Formula	Case	Theory	Remark	Result
Sn substituting for Mo in amorphous Mo2C	mean over sites	r²SCAN	not checked against measurements; a learned potential made the glass; only 2 sites gave a value; sites were chosen for an easy hop of the host's atom	activation barrier for a jump into an adjacent vacant Mo site 0.60 eV
Zn on Mo's site in amorphous Mo2C	mean over sites	RPBE on r²SCAN geometries	not checked against measurements; a learned potential made the glass; some hops end in hardly any well; only 2 sites gave a value; sites were chosen for an easy hop of the host's atom	activation barrier for a jump into an adjacent vacant Mo site 0.30 eV; difference in vacancy-mediated diffusion activation energy from Mo self-diffusion, taken as barrier difference less vacancy binding energy -1.17 eV